{"compound": "amorphous indium-zinc oxide (1:3 In:Zn)", "system": "O atom (bonded to 4 Zn; 2.95 Å from the defect) at an O vacancy holding two H (charge +2; as one H on metal and a hydroxyl; the missing O was bonded to 4 Zn; nearest metals Zn at 1.9 Å, Zn at 1.9 Å, Zn at 2.1 Å, Zn at 3.2 Å and Zn at 3.4 Å)", "method": "r2SCAN", "remark": "not checked against measurements; a learned potential made the glass; without the cell's charged background, about 0.2 eV higher per unit of positive charge; with the core hole its sign may differ", "initial-state O 1s core-level binding energy shift relative to the O average in the defect-free film [eV]": 0.62, "initial-state contribution to the O 1s binding energy shift, referenced to the same atom with no defect present [eV]": 0.27}
{"compound": "amorphous Ga-Zn oxide (Ga:Zn = 2:1)", "system": "O atom (bonded to 2 Ga and 2 Zn; 2.86 Å from the defect) at interstitial H (charge -1; as H on metal; nearest metals Ga at 1.5 Å, Zn at 2.4 Å, Ga at 2.5 Å, Ga at 2.9 Å and Ga at 3.3 Å)", "method": "r2SCAN", "remark": "not checked against measurements; a learned potential made the glass; usually not the lowest form at this charge; without the cell's charged background, about 0.2 eV higher per unit of positive charge; with the core hole its sign may differ", "initial-state O 1s core-level binding energy shift relative to the O average in the defect-free film [eV]": -0.26, "initial-state contribution to the O 1s binding energy shift, referenced to the same atom with no defect present [eV]": -0.12}